| compound | space group | theory | remark | direct absorption edge (α = 1 μm⁻¹) [eV] | theoretical offset of the absorption onset above the band gap [eV] | direct absorption edge (α = 10 μm⁻¹) [eV] | direct absorption coefficient at 589 nm [per μm] | ideal PCE at 0.5 μm absorber thickness (direct transitions only) [%] |
|---|---|---|---|---|---|---|---|---|
| CaHgO8S2 | No. 164 | r²SCAN shifted to the HSE06 gap | - | 4.52 | 0.34 | 5.30 | 0.00 | 0.0 |
| Br5CdK2Na | No. 36 | r²SCAN+rVV10 shifted to the HSE06 gap | - | 4.06 | 0.13 | 4.85 | 0.00 | 0.0 |
| CrF6Xe | No. 14 | r²SCAN+U+rVV10 shifted to the HSE06 gap | - | 4.22 | 0.77 | 5.33 | 0.00 | 0.2 |
| monoclinic HO2Tb | - | r²SCAN shifted to the HSE06 gap | 4f levels left out | 6.15 | 0.54 | 6.51 | 0.00 | 0.0 |
| K2Co3(SO4)3(OH)2·2H2O | No. 36 | r²SCAN+U shifted to the HSE06 gap | - | 5.23 | 0.43 | 7.26 | 0.00 | 0.0 |
| C4H4ON2S | No. 2 | r²SCAN+rVV10 shifted to the HSE06 gap | - | 4.13 | 0.14 | 4.25 | 0.00 | 0.0 |
| KSrSmBr6 | P-31c | r²SCAN+rVV10 shifted to the HSE06 gap | 4f levels left out | 5.62 | 0.13 | 5.69 | 0.00 | 0.0 |
| Ba2SI2 | R-3m | r²SCAN+rVV10 shifted to the HSE06 gap | - | 3.90 | 0.28 | 4.04 | 0.00 | 0.1 |
| C9H11AlO2Se | No. 2 | r²SCAN+rVV10 shifted to the HSE06 gap | - | 4.90 | 0.18 | 5.10 | 0.00 | 0.0 |
| Ba2O5Sc2 | No. 15 | r²SCAN shifted to the HSE06 gap | - | 4.87 | 0.13 | 5.78 | 0.00 | 0.0 |
| Cm(NO3)(SO4)·3H2O | No. 11 | r²SCAN+rVV10 shifted to the HSE06 gap | - | 5.18 | 0.09 | 6.79 | 0.00 | 0.0 |
| CH6GeI3N3 | No. 14 | r²SCAN+rVV10 shifted to the HSE06 gap | - | 3.53 | 0.28 | 3.87 | 0.00 | 1.1 |
| Cl5FeK3 | No. 97 | r²SCAN+U+rVV10 shifted to the HSE06 gap | - | 3.93 | 0.25 | 5.85 | 0.00 | 0.1 |
| F6PbZn2 | No. 162 | r²SCAN shifted to the HSE06 gap | - | 6.16 | 0.48 | 6.41 | 0.00 | 0.0 |
| Cd2HfO6Pb | No. 146 | r²SCAN shifted to the HSE06 gap | - | 3.26 | 0.48 | 3.82 | 0.00 | 3.1 |
| AgMo2O8Rb3 | No. 164 | r²SCAN shifted to the HSE06 gap | - | 5.07 | 0.05 | 5.16 | 0.00 | 0.0 |
| orthorhombic CuO6Ta2 | - | r²SCAN shifted to the HSE06 gap | - | 3.76 | 0.54 | 3.90 | 0.00 | 0.8 |
| NiO3Pd | No. 148 | r²SCAN+U shifted to the HSE06 gap | - | 2.92 | 0.12 | 2.99 | 0.00 | 5.3 |
| BrI2KSr | No. 63 | r²SCAN+rVV10 shifted to the HSE06 gap | - | 5.24 | 0.47 | 5.50 | 0.00 | 0.0 |
| CsNaO | P4/nmm | r²SCAN+rVV10 shifted to the HSE06 gap | - | 3.58 | 0.06 | 4.43 | 0.00 | 0.9 |
| K6HBr5 | C2/m | r²SCAN+rVV10 shifted to the HSE06 gap | - | 4.96 | 0.16 | 5.18 | 0.00 | 0.0 |
| RbK3(SeO4)2 | P-3m1 | r²SCAN shifted to the HSE06 gap | - | 6.63 | 0.86 | 7.08 | 0.00 | 0.0 |
| O6Rb2Se2Zn | No. 166 | r²SCAN shifted to the HSE06 gap | - | 6.14 | 0.25 | 6.24 | 0.00 | 0.0 |
| FeGeLa2O6 | No. 2 | r²SCAN+U shifted to the HSE06 gap | - | 4.10 | 0.53 | 5.16 | 0.00 | 0.1 |